DFT results

crystal & symmetry & functional & min. NN distance for Mo [Å] \\
\hline
monoclinic molybdenum(IV) oxide & C2/m & r2SCAN meta-GGA & 1.972 \\